First-principles data

OH-terminated α-cristobalite SiO₂(101) (4.9 single silanols/nm²), etch step (*O)3Si(OH) + HI(g) → (*O)3SiI + H2O(g) (HI replacing OH), 1.63 nm² supercell
functional: rev-vdW-DF2//r²SCAN+rVV10
remark: not checked against measurements
adsorption energy before reaction (negative if bound): -0.27 eV
reaction energy (from the separated reactants to the separated products): 0.44 eV
reaction energy (from the separated reactants to the separated products, at the best site found): 0.37 eV
reaction energy (from the separated reactants to the adsorbed products, before desorption): -0.07 eV
desorption energy of the gaseous product: 0.51 eV

Si(100)-(2×1) passivated with one H per dimer atom (two per dimer), etch step (*Ge)2(*SiH)SiH + H2O2(g) → (*Ge)(*SiH)SiH(OH) + *Ge(OH) (H2O2 breaking the Si-Ge back bond; Ge in place of two of the site's Si neighbours), 1.18 nm² supercell
functional: RPBE//r²SCAN+rVV10
remark: not checked against measurements
adsorption energy before reaction (negative if bound): 0.15 eV
reaction energy (from the separated reactants to the product): -2.62 eV
reaction energy (from the separated reactants to the product, at the best site found): -2.79 eV